DFT results

[r²SCAN] B1 Ga2 N4 Sc1 in R3m, same cell size and shape as ScAl2BN4: mean electron mass = 0.28 electron masses
[LDA] Cd1 H12 O9 Te1 in R3: mean electron mass = 1.50 electron masses
[LDA] ScSbSe3 in P21/m, +1.6% biaxial strain in the (001) plane: calculated band gap = 0.61 eV
[r²SCAN] Ni2CuAl4 in R-3m: density = 4.625 g/cm³, mean distance to the nearest neighbour = 2.406 Å, lattice constant a = 3.819 Å, lattice constant c = 24.64 Å, mean distance from the Al site to its first shell of neighbours = 2.607 Å
[r²SCAN] Mg1 O4 Ti2 in Fd-3m: net moment = 0.27 μB per atom
[GGA-PBEsol] Al2 As1 P1 in Pmn21, under uniaxial strain of +2.4% in the [010] direction: lowest optical phonon at the zone centre (negative if imaginary) = 62.62 cm⁻¹, mean electronic relative permittivity = 9.050, long-wavelength refractive index (mean over directions) = 3.008
[r²SCAN] Ag2 Au1 Ga4 Sr1 in I4/mmm, under uniaxial strain of +1.2% in the [001] direction: lattice constant a = 6.205 Å, lattice constant c = 17.35 Å, density = 7.747 g/cm³, mean distance to the nearest neighbour = 2.735 Å, shortest distance from Sr to its first shell of neighbours = 3.396 Å, longest distance from Sr to its first shell of neighbours = 3.608 Å
[SevenNet-0 (machine-learned potential)] Al1 Bi2 O6 V1 in P4/mmm: shear modulus (Hill average) = 55.88 GPa, Young's modulus (Hill average) = 151.4 GPa, elastic constant C11 = 251.5 GPa, elastic constant C12 = 150.1 GPa, elastic constant C13 = 118.3 GPa, elastic constant C33 = 286.3 GPa
[PET-MAD-S 1.6 (machine-learned potential)] B1 ZnO, -1.5% strain along [111], no Poisson relaxation: energy relative to the unstrained cell = 2.088 meV/atom, uniaxial stress, positive in tension = -4.662 GPa
[PET-OMat-S (machine-learned potential)] RuPd3Ni2Si3 in Amm2 (remark: without LO-TO splitting): top optical phonon = 391 cm⁻¹
[GGA-PBEsol] Ni5 V1 in Cmmm: energy of formation = -0.18 eV per atom
[r²SCAN] Ba2LaIrO6 in C2/m, -1% biaxial strain in the (001) plane: density of states within about 0.2 eV of the Fermi level = 0.348 states/eV per atom, spin polarisation near the Fermi level = -100 %, largest spin moment on one atom = 1.198 μB, energy relative to the unstrained cell = 1.586 meV/atom, mean in-plane stress, positive in tension = -1.482 GPa
[GGA-PBEsol] Ag1 N4 Na1 Ta2 in P1, under 8 GPa: calculated smallest direct gap = 1.579 eV
[GGA-PBEsol] Co2 Ga3 Hf3 in P-62m: density of states within about 0.2 eV of the Fermi level = 0.532 states/eV per atom
[r²SCAN] LiSr2CuO4 in P4/mmm: volume = 13.2 Å³ per atom
[SCAN] B1 Cu1 N4 Si4 in P-43m (remark: doubtful: it includes the strain energy of another functional's geometry): energy of formation = 1.22 eV per atom
[r²SCAN] Ge1 Si3 Ti3 Zr1 in Pm, under +5.4% shear between [100] and [010]: calculated band gap = 0.00 eV
[r²SCAN] Sn in C2/m: density of states within about 0.2 eV of the Fermi level = 0.042 states/eV per atom
[r²SCAN] Ag1 O6 Sc1 Sr2 in Fm-3m: volume = 12.9 Å³ per atom
[HSE] Ga1 In1 N4 Sc2 in Ima2, under 2.5 GPa: longest distance from Ga to its first shell of neighbours = 2.014 Å, change in volume = -1.561 %
[LDA] Hg7 Pt1 in Fm-3m: calculated band gap = 0.00 eV
[GAM] HfFeBC in P4/nmm (remark: not the ground state; doubtful): magnetocrystalline anisotropy (positive for an easy axis) = 0.056 meV/atom, magnetocrystalline anisotropy per volume (positive for an easy axis) = 0.864 MJ/m³, orbital moment of the most magnetic element = 0.045 μB
[r²SCAN] Ag2 Ca1 S2 in P-3m1, under 10 GPa: mean electron mass = 0.22 electron masses
[GGA-PBEsol] Co1 Ni4 Pd1 Pt2 Si4 in Amm2, +0.5% equibiaxial strain in (001): density of states within about 0.4 eV of the Fermi level = 0.366 states/eV per atom, energy relative to the unstrained cell = 0.632 meV/atom, mean in-plane stress, positive in tension = 1.619 GPa